Calculations on Sn<sub>2</sub>C<sub>5</sub>Si [Pmm2, no. 25] with MGGAC yield a DOS within ~0.2 eV of E<sub>F</sub> of 0.226 states/eV per atom.